DFT results

Q: What does DD-PBE0 on HSE06 geometries give for an Ir_Ga center in GaN (charge -1, spin 3/2, about C3v symmetry, nucleus: Ga with 4 N at 1.90 to 1.96 Å, 3.19 Å from the atom with the most spin, mean of 6 alike)?
A: The quadrupole coupling eQVzz/h of ⁶⁹Ga is -13.0 MHz and the net spin on the atom (in its Voronoi cell) is 0.018 electrons.